Calculated properties

At the HSE06 level, CrSr2O2Cl2 (I4/mmm) (on the lattice of Sr2CoO2Cl2) shows a calculated E_gap of 3.5 eV. According to SevenNet-0 (machine-learned potential), Zn5Mg2Se2Te5 (R3m) (remark: without LO-TO splitting) has an ω_max(Γ) of 294 cm-1. At the PBEsol level, CuCs2Fr2Br3 (Cmmm) shows an electron effective mass m* of 0.52 m_0. At the optB88-vdW level, PbSnMgAs2 (Cm) shows a D(E) averaged from about 0.4 eV below to about 0.4 eV above EF of 0.255 states/eV per atom. At the r2SCAN level, RuV2 (P-3m1) shows a room-temperature resistivity of 13 μΩ cm. At the PBEsol level, Al3Sr2Ge (R-3m) shows a room-temperature resistivity of 31 μΩ cm. At the vdW-DF level, InCuCa2S4 (I-42m) shows a volume of 28 A^3/atom. At the HSE06 level, Ti4SiC2As (P-6m2) shows a calculated E_gap of 0.0 eV.